Compound & Space group & Case & Method & Remark & Calculated band gap E$_{g}$ [eV] \\
\hline
PbSnSSe & R3m & at 1 GPa & HSE06 & doubtful: the cell may not be fully relaxed & 0.2 \\
Mg2YBiO6 & R3 & - & HISS & - & 4.7 \\